TaTiSiC3 in P3m1 by MACE-MPA-0 (machine-learned potential) → cell volume per atom 12.5 Å^3/atom
ordered Mg0.5Cd0.5S0.25Se0.75 in No. 156, +2% biaxial strain in the (11-20) plane by WC → cell volume per atom 26.7 Å^3/atom